We ran PBEsol on Hg₃Ni₆V₂Ta (Cmmm) and found that its lowest optical phonon at the zone centre (negative if imaginary) is 45.73 cm⁻¹.